Computed values

Calculations on cubic Li2AgSn (F-43m, #216) (r2SCAN structure) with PBEsol + Boltzmann transport with a constant mean free path (remark: the same calculation in r2SCAN missed its lab check) yield a low-field ordinary Hall constant at 295 K (positive if hole-like) of 2.36 ×10⁻¹⁰ m³/C.